DFT results

Q: What does DFT (PBE) give for the CIn₂O(112̄0) surface (P3m1, no. 156) (5.6 Å film) (remark: doubtful)?
A: The work function is 4.71 eV.